Calculated properties

Ba4CoAu (C2/m), on the lattice of Ba4PtAu by r2SCAN -> ⟨d_NN⟩ 3.075 Å, average Co-site bond length (6 nearest neighbors) 3.078 Å